First-principles data

Formula; Case; Method; Remark; Energy to release H to an interstitial site 5.2 Å into amorphous Al₂O₃, Fermi level at the VBM of amorphous InGaZnO₄ [eV]; Binding energy versus interstitial H 5.2 Å into amorphous Al₂O₃, positive if bound, n-type limit with E_F at the a-InGaZnO₄ CBM [eV]
substitutional silicon (Si_Al) with additional hydrogen near the a-Al₂O₃/a-InGaZnO₄ heterointerface; 0.9 Å into the a-Al₂O₃ from interface 1; HSE06; "one site in one model; the passivant doesn't stay bonded at the defect; not checked against measurements"; 0.38; 0.38